First-principles data

## Rb3PdC2F (P4/mmm)
DFT-HSE06 results
calculated smallest direct gap: 1.97 eV

## MgZn(OH)4 (P-3m1)
HSE06+D3 results
calculated smallest direct gap: 5.23 eV
mass per unit volume: 3.34 g/cm^3

## TlBa2TaO6 (thallium barium tantalum oxide) (C2/m)
DFT-HSE06 results
calculated smallest direct gap: 3.99 eV

## Ba3ZnS4 (barium zinc sulfide) (Cmc21)
DFT-HSE06 results
calculated smallest direct gap: 3.33 eV

## BaPb2Br2F4 (I4/mmm)
DFT-HSE06 results
calculated smallest direct gap: 4.13 eV

## Ta3SeBr7 (P3m1)
DFT-HSE06 results
calculated smallest direct gap: 1.52 eV

## LiTcN2 (P63/mmc)
DFT-HSE06 results
calculated smallest direct gap: 2.71 eV

## PdZrCl6 (palladium zirconium chloride) (C2/m)
HSE06+D3 results
calculated smallest direct gap: 3.10 eV
mass per unit volume: 3.35 g/cm^3
energy relative to competing phases: 49 meV per atom